Simulation summary

amorphous In-Ga-Zn oxide (In:Ga:Zn = 2:2:1), O atom (neighbours Zn at 2.05 Å (which has 4 O), In at 2.14 Å (6 O), In at 2.15 Å (5 O), In at 2.18 Å (6 O)), defect-free, quenched sample 8, 1 eV broadening, energy scale calibrated to ZnO's measured peak by LAK with a full core hole on r2SCAN geometries (remark: not checked against measurements; a learned potential made the glass) => O K-edge XANES peak height (absolute cross section, peak 1 of 2) 0.85 Mb, X-ray absorption cross-section σ at the 2nd of 2 O K-edge peaks 0.95 Mb
amorphous In-Ga-Zn-O (In:Ga:Zn = 1:4:1), O atom (neighbours Ga at 1.85 Å (which has 4 O), Ga at 1.86 Å (4 O), Ga at 1.97 Å (5 O)), defect-free, quenched sample 2, 1 eV broadening, energy scale calibrated to ZnO's measured peak by r2SCAN with half a core hole (remark: not checked against measurements; a learned potential made the glass) => O K-edge XANES peak height (absolute cross section, peak 1 of 3) 1.38 Mb, X-ray absorption cross-section σ at the 2nd of 3 O K-edge peaks 0.89 Mb, photoabsorption cross-section σ at the 3rd of 3 O K-edge peaks 0.96 Mb
amorphous In-Zn mixed oxide with a molar In-to-Zn ratio of 2:1, O atom (neighbours In at 2.07 Å (which has 5 O), In at 2.14 Å (6 O), In at 2.20 Å (6 O)), defect-free, quenched sample 5, 1 eV broadening, energy scale calibrated to ZnO's measured peak by r2SCAN with half a core hole (remark: not checked against measurements; a learned potential made the glass) => O K-edge XANES peak height (absolute cross section, peak 1 of 3) 1.19 Mb, X-ray absorption cross-section σ at the 2nd of 3 O K-edge peaks 0.74 Mb, photoabsorption cross-section σ at the 3rd of 3 O K-edge peaks 0.50 Mb
amorphous In-Ga mixed oxide with a molar In-to-Ga ratio of 1:1, mean spectrum of 8 random O atoms, defect-free, quenched sample 6, 1 eV broadening, energy scale calibrated to ZnO's measured peak by LAK with a full core hole on r2SCAN geometries (remark: not checked against measurements; a learned potential made the glass) => O K-edge XANES peak height (absolute cross section, peak 1 of 2) 0.81 Mb, X-ray absorption cross-section σ at the 2nd of 2 O K-edge peaks 0.90 Mb
low-density amorphous InGaZnO₄ (5.53 g/cm³), O atom (neighbours Ga at 1.84 Å (which has 4 O), Zn at 2.05 Å (4 O), Zn at 2.14 Å (4 O), Zn at 2.21 Å (5 O)), defect-free, quenched sample 5, 1 eV broadening, energy scale calibrated to ZnO's measured peak by r2SCAN with a full core hole (remark: not checked against measurements; a learned potential made the glass) => X-ray absorption cross section at the single peak of the oxygen K edge 0.92 Mb
amorphous In-Ga-Zn oxide (In:Ga:Zn = 3:1:2), O atom (neighbours Zn at 2.04 Å (which has 4 O), In at 2.07 Å (6 O), In at 2.24 Å (5 O), In at 2.29 Å (5 O); 2.71 Å from the defect) at an O vacancy (charge 0; the missing O was bonded to 3 In; nearest metals In at 1.3 Å, In at 1.9 Å, In at 2.6 Å, In at 3.6 Å and Zn at 3.8 Å), 1 eV broadening, energy scale calibrated to ZnO's measured peak by r2SCAN with half a core hole (remark: not checked against measurements; a learned potential made the glass) => O K-edge XANES peak height (absolute cross section, peak 1 of 3) 0.92 Mb, X-ray absorption cross-section σ at the 2nd of 3 O K-edge peaks 1.02 Mb, photoabsorption cross-section σ at the 3rd of 3 O K-edge peaks 0.52 Mb
amorphous In-Zn mixed oxide with a molar In-to-Zn ratio of 1:1, O atom (neighbours Zn at 1.99 Å (which has 4 O), In at 2.13 Å (5 O), In at 2.14 Å (5 O), In at 2.15 Å (5 O); 2.81 Å from the defect) at an O vacancy (charge +2; the missing O was bonded to 3 In and 1 Zn; nearest metals In at 2.0 Å, Zn at 2.2 Å, In at 2.4 Å, In at 2.5 Å and In at 3.5 Å), 1 eV broadening, energy scale calibrated to ZnO's measured peak by LAK with a full core hole on r2SCAN geometries (remark: not checked against measurements; a learned potential made the glass) => O K-edge XANES peak height (absolute cross section, peak 1 of 2) 0.99 Mb, X-ray absorption cross-section σ at the 2nd of 2 O K-edge peaks 1.01 Mb
amorphous Ga-Zn mixed oxide with a molar Ga-to-Zn ratio of 1:5, O atom (neighbours Ga at 1.89 Å (which has 4 O), Zn at 1.92 Å (3 O), Zn at 2.15 Å (4 O), Zn at 2.25 Å (5 O)), defect-free, quenched sample 3, 1 eV broadening, energy scale calibrated to ZnO's measured peak by LAK with a full core hole on r2SCAN geometries (remark: not checked against measurements; a learned potential made the glass) => X-ray absorption cross section at the single peak of the oxygen K edge 1.14 Mb
amorphous In-Ga-Zn oxide (In:Ga:Zn = 3:1:1), O atom (neighbours In at 2.05 Å (which has 6 O), In at 2.12 Å (6 O), In at 2.15 Å (6 O), In at 2.53 Å (6 O)), defect-free, quenched sample 7, 1 eV broadening, energy scale calibrated to ZnO's measured peak by r2SCAN with half a core hole (remark: not checked against measurements; a learned potential made the glass) => O K-edge XANES peak height (absolute cross section, peak 1 of 2) 1.19 Mb, X-ray absorption cross-section σ at the 2nd of 2 O K-edge peaks 1.02 Mb
amorphous In-Ga mixed oxide with a molar In-to-Ga ratio of 1:5, O atom (of a hydroxyl; neighbours Ga at 1.83 Å (which has 4 O), Ga at 2.07 Å (5 O); H at 0.983 Å; 0.98 Å from the defect) at interstitial H (charge +1; as a hydroxyl; nearest metals Ga at 2.3 Å, Ga at 2.6 Å, Ga at 2.6 Å, Ga at 2.7 Å and Ga at 2.9 Å), 1 eV broadening, energy scale calibrated to ZnO's measured peak by r2SCAN with half a core hole (remark: not checked against measurements; a learned potential made the glass) => O K-edge XANES peak height (absolute cross section, peak 1 of 2) 1.45 Mb, X-ray absorption cross-section σ at the 2nd of 2 O K-edge peaks 1.47 Mb
amorphous In-Ga-Zn-O (In:Ga:Zn = 2:1:2), mean spectrum of 8 random O atoms, defect-free, quenched sample 7, 1 eV broadening, energy scale calibrated to ZnO's measured peak by r2SCAN with half a core hole (remark: not checked against measurements; a learned potential made the glass) => O K-edge XANES peak height (absolute cross section, peak 1 of 2) 0.91 Mb, X-ray absorption cross-section σ at the 2nd of 2 O K-edge peaks 1.05 Mb
amorphous Ga-Zn mixed oxide with a molar Ga-to-Zn ratio of 2:1, O atom (neighbours Ga at 1.80 Å (which has 4 O), Ga at 1.81 Å (4 O), Zn at 1.94 Å (4 O); 2.79 Å from the defect) at an O vacancy (charge +2; the missing O was bonded to 2 Ga and 1 Zn; nearest metals Zn at 2.2 Å, Ga at 2.7 Å, Ga at 3.3 Å, Ga at 3.5 Å and Zn at 3.5 Å), 1 eV broadening, energy scale calibrated to ZnO's measured peak by LAK with a full core hole on r2SCAN geometries (remark: not checked against measurements; a learned potential made the glass) => O K-edge XANES peak height (absolute cross section, peak 1 of 3) 0.96 Mb, X-ray absorption cross-section σ at the 2nd of 3 O K-edge peaks 1.15 Mb, photoabsorption cross-section σ at the 3rd of 3 O K-edge peaks 0.51 Mb
amorphous In-Zn mixed oxide with a molar In-to-Zn ratio of 5:1, O atom (of a hydroxyl; neighbours Zn at 2.02 Å (which has 4 O), In at 2.18 Å (6 O), In at 2.37 Å (6 O); H at 0.992 Å; 0.99 Å from the defect) at interstitial H (charge +1; as a hydroxyl; nearest metals Zn at 2.4 Å, In at 2.6 Å, In at 2.7 Å, In at 3.0 Å and In at 3.1 Å), 1 eV broadening, energy scale calibrated to ZnO's measured peak by r2SCAN with a full core hole (remark: not checked against measurements; a learned potential made the glass) => O K-edge XANES peak height (absolute cross section, peak 1 of 2) 0.85 Mb, X-ray absorption cross-section σ at the 2nd of 2 O K-edge peaks 1.35 Mb
amorphous Ga-Zn oxide (Ga:Zn = 5:1), O atom (neighbours Ga at 1.89 Å (which has 5 O), Ga at 1.96 Å (6 O), Ga at 1.98 Å (5 O), Ga at 2.04 Å (5 O)), defect-free, quenched sample 8, 1 eV broadening, energy scale calibrated to ZnO's measured peak by LAK with a full core hole on r2SCAN geometries (remark: not checked against measurements; a learned potential made the glass) => O K-edge XANES peak height (absolute cross section, peak 1 of 2) 1.57 Mb, X-ray absorption cross-section σ at the 2nd of 2 O K-edge peaks 0.83 Mb
amorphous In-Ga-Zn-O (In:Ga:Zn = 2:3:1), O atom (neighbours Zn at 1.92 Å (which has 4 O), Ga at 1.92 Å (4 O), Ga at 1.97 Å (5 O), In at 2.28 Å (6 O)), defect-free, quenched sample 6, 1 eV broadening, energy scale calibrated to ZnO's measured peak by LAK with a full core hole on r2SCAN geometries (remark: not checked against measurements; a learned potential made the glass) => O K-edge XANES peak height (absolute cross section, peak 1 of 2) 1.44 Mb, X-ray absorption cross-section σ at the 2nd of 2 O K-edge peaks 0.57 Mb
amorphous In-Ga-Zn-O (In:Ga:Zn = 2:1:3), O atom (neighbours Zn at 2.00 Å (which has 4 O), Zn at 2.02 Å (4 O), Zn at 2.07 Å (4 O), In at 2.12 Å (4 O); 2.32 Å from the defect) at an O vacancy (charge +2; the missing O was bonded to 2 In and 1 Zn; nearest metals Zn at 2.1 Å, In at 2.4 Å, In at 2.8 Å, Zn at 3.1 Å and Zn at 3.1 Å), 1 eV broadening, energy scale calibrated to ZnO's measured peak by r2SCAN with half a core hole (remark: not checked against measurements; a learned potential made the glass; includes a lasting rearrangement of the glass) => O K-edge XANES peak height (absolute cross section, peak 1 of 2) 1.19 Mb, X-ray absorption cross-section σ at the 2nd of 2 O K-edge peaks 1.24 Mb
amorphous In-Zn oxide (In:Zn = 1:5), O atom (neighbours Zn at 1.95 Å (which has 4 O), Zn at 1.96 Å (4 O), Zn at 2.06 Å (4 O), Zn at 2.10 Å (4 O)), defect-free, quenched sample 2, 1 eV broadening, energy scale calibrated to ZnO's measured peak by LAK with a full core hole on r2SCAN geometries (remark: not checked against measurements; a learned potential made the glass) => O K-edge XANES peak height (absolute cross section, peak 1 of 4) 1.13 Mb, X-ray absorption cross-section σ at the 2nd of 4 O K-edge peaks 1.00 Mb, photoabsorption cross-section σ at the 3rd of 4 O K-edge peaks 0.41 Mb, cross section at the 4th of 4 maxima in the O K-edge XANES 0.41 Mb
amorphous In-Zn oxide (In:Zn = 1:2), O atom (neighbours Zn at 1.97 Å (which has 4 O), In at 2.07 Å (5 O), Zn at 2.10 Å (5 O), Zn at 2.41 Å (4 O); 2.37 Å from the defect) at an O vacancy (charge +2; the missing O was bonded to 2 In and 2 Zn; nearest metals Zn at 2.3 Å, Zn at 2.3 Å, In at 2.7 Å, In at 3.0 Å and Zn at 3.0 Å), 1 eV broadening, energy scale calibrated to ZnO's measured peak by LAK with a full core hole on r2SCAN geometries (remark: not checked against measurements; a learned potential made the glass) => O K-edge XANES peak height (absolute cross section, peak 1 of 4) 1.11 Mb, X-ray absorption cross-section σ at the 2nd of 4 O K-edge peaks 0.56 Mb, photoabsorption cross-section σ at the 3rd of 4 O K-edge peaks 0.57 Mb, cross section at the 4th of 4 maxima in the O K-edge XANES 0.37 Mb
amorphous Ga-Zn mixed oxide with a molar Ga-to-Zn ratio of 1:1, O atom (neighbours Ga at 1.75 Å (which has 3 O), Zn at 1.89 Å (4 O), Zn at 1.91 Å (4 O); 3.47 Å from the defect) at an O vacancy (charge +2; the missing O was bonded to 2 Ga and 1 Zn; nearest metals Zn at 2.0 Å, Ga at 2.2 Å, Ga at 2.9 Å, Zn at 3.3 Å and Ga at 3.5 Å), 1 eV broadening, energy scale calibrated to ZnO's measured peak by r2SCAN with half a core hole (remark: not checked against measurements; a learned potential made the glass) => O K-edge XANES peak height (absolute cross section, peak 1 of 4) 1.17 Mb, X-ray absorption cross-section σ at the 2nd of 4 O K-edge peaks 1.07 Mb, photoabsorption cross-section σ at the 3rd of 4 O K-edge peaks 0.57 Mb, cross section at the 4th of 4 maxima in the O K-edge XANES 0.63 Mb
amorphous In-Ga-Zn oxide (In:Ga:Zn = 1:3:2), O atom (neighbours Ga at 1.93 Å (which has 4 O), Zn at 2.02 Å (4 O), Zn at 2.02 Å (4 O), In at 2.11 Å (4 O); 3.98 Å from the defect) at an O vacancy (charge 0; the missing O was bonded to 1 In, 2 Ga and 1 Zn; nearest metals In at 1.6 Å, Ga at 2.0 Å, Zn at 2.1 Å, Ga at 2.2 Å and Zn at 3.6 Å), 1 eV broadening, energy scale calibrated to ZnO's measured peak by r2SCAN with half a core hole (remark: not checked against measurements; a learned potential made the glass) => O K-edge XANES peak height (absolute cross section, peak 1 of 3) 1.18 Mb, X-ray absorption cross-section σ at the 2nd of 3 O K-edge peaks 0.96 Mb, photoabsorption cross-section σ at the 3rd of 3 O K-edge peaks 0.68 Mb
amorphous In-Ga-Zn-O (In:Ga:Zn = 3:2:1), O atom (neighbours Ga at 2.09 Å (which has 5 O), In at 2.12 Å (5 O), In at 2.13 Å (6 O), In at 2.24 Å (6 O)), defect-free, quenched sample 4, 1 eV broadening, energy scale calibrated to ZnO's measured peak by LAK with a full core hole on r2SCAN geometries (remark: not checked against measurements; a learned potential made the glass) => O K-edge XANES peak height (absolute cross section, peak 1 of 2) 1.12 Mb, X-ray absorption cross-section σ at the 2nd of 2 O K-edge peaks 0.95 Mb
amorphous In2O3, O atom (neighbours In at 2.06 Å (which has 5 O), In at 2.12 Å (6 O), In at 2.35 Å (6 O)), defect-free, quenched sample 5, 1 eV broadening, energy scale calibrated to ZnO's measured peak by r2SCAN with half a core hole (remark: not checked against measurements; a learned potential made the glass) => O K-edge XANES peak height (absolute cross section, peak 1 of 3) 0.90 Mb, X-ray absorption cross-section σ at the 2nd of 3 O K-edge peaks 0.68 Mb, photoabsorption cross-section σ at the 3rd of 3 O K-edge peaks 0.94 Mb
amorphous Ga-Zn mixed oxide with a molar Ga-to-Zn ratio of 1:2, O atom (neighbours Ga at 1.87 Å (which has 4 O), Zn at 1.90 Å (4 O), Zn at 2.03 Å (4 O); 3.64 Å from the defect) at an O vacancy (charge 0; the missing O was bonded to 1 Ga and 2 Zn; nearest metals Zn at 1.3 Å, Ga at 1.6 Å, Zn at 2.2 Å, Zn at 3.4 Å and Ga at 3.4 Å), 1 eV broadening, energy scale calibrated to ZnO's measured peak by r2SCAN with half a core hole (remark: not checked against measurements; a learned potential made the glass) => O K-edge XANES peak height (absolute cross section, peak 1 of 3) 1.03 Mb, X-ray absorption cross-section σ at the 2nd of 3 O K-edge peaks 1.15 Mb, photoabsorption cross-section σ at the 3rd of 3 O K-edge peaks 0.57 Mb
amorphous In-Ga mixed oxide with a molar In-to-Ga ratio of 2:1, mean spectrum of 8 random O atoms, defect-free, quenched sample 5, 1 eV broadening, energy scale calibrated to ZnO's measured peak by r2SCAN with a full core hole (remark: not checked against measurements; a learned potential made the glass) => O K-edge XANES peak height (absolute cross section, peak 1 of 2) 1.05 Mb, X-ray absorption cross-section σ at the 2nd of 2 O K-edge peaks 0.72 Mb